Crystal; Symmetry; System; Method; Remark; Surface energy per unit area [J/m^2]
monoclinic GeMoO4(10-1) slab; P2/c; -; r²SCAN+U; -; 1.36
Lu2MgO4; Fd-3m; (100) surface; r2SCAN; -; 1.25
MnIn23As8Se23Br; Cm; (001) surface; r²SCAN+rVV10; may be polar; 0.58
cubic Bi2Pt(110) slab; -; -; r²SCAN+rVV10; -; 0.93
cubic Ni3Hf3Sb4(111) slab; I-43d; no spin; r2SCAN; may be polar; 1.48
orthorhombic GdNaCs2HF5(001) slab; Amm2; -; r2SCAN; -; 0.36
monoclinic SrLaO4(001) slab; Cm; -; r2SCAN; may be polar; 0.53
Pd2Te3S; P63/mmc; (0001) surface; r²SCAN+rVV10; -; 0.36
orthorhombic GaReSi(010) slab; Fdd2; -; r2SCAN; -; 1.94
orthorhombic ZnCu2Ir(110) slab; Cmcm; -; r2SCAN; -; 1.58
Ga5SbAs4; P21; (102) surface; r²SCAN+rVV10; -; 0.70
cubic perovskite TaSrO3(100) slab; -; -; r2SCAN; -; 1.17
Pt2Zn; Pmma; (201) surface; PBEsol; -; 1.77
CaMgSeS; R3m; (11-20) surface; r²SCAN+rVV10; -; 1.00
rhombohedral ReAl11Ga12N24(11-20) slab; R3; -; r2SCAN; may be polar; 1.92
tetragonal SnGe2(101) slab; I41/amd; -; r2SCAN; -; 0.95
monoclinic Ta2Zn3O8(010) slab; C2/c; -; r2SCAN; -; 0.94
orthorhombic ZrPbO3(111) slab; Pnma; -; r2SCAN; -; 1.02
DyAl3C3; Pnma; (102) surface; r²SCAN+rVV10; -; 2.18
Ac2NiN; Cmcm; (111) surface, no spin; r2SCAN; -; 0.66
CdZn2Sn3N6; Pc; (010) surface; r²SCAN+rVV10; -; 1.76
Cd2Ta2O7; Fd-3m; (110) surface; r²SCAN+U; -; 1.27
orthorhombic Pt8Sr2As(010) slab; Amm2; another cut; r2SCAN; -; 1.37
NaHfO(AsO4); Pna21; (100) surface; r2SCAN; -; 0.96
trigonal Sn2InCuCo2Ta2Hf(01-12) slab; P3m1; no spin; r2SCAN; may be polar; 2.23
KTlIn2Se4; P4/mcc; (310) surface; r²SCAN+rVV10; -; 0.43
orthorhombic C3S2(021) slab; Cmce; -; r²SCAN+rVV10; -; 0.14
triclinic Al7In5S18(-111) slab; P1; -; r2SCAN; -; 0.49
orthorhombic NiLa2SrS2(010) slab; Cmcm; no spin; r2SCAN; -; 0.44
monoclinic P2O3(001) slab; P21; -; r²SCAN+rVV10; -; 0.11
tetragonal Ga3Co(101) slab; P42/mnm; no spin; r²SCAN+rVV10; -; 1.44
orthorhombic ZrInAgSe2S2(110) slab; Imma; -; r2SCAN; -; 0.44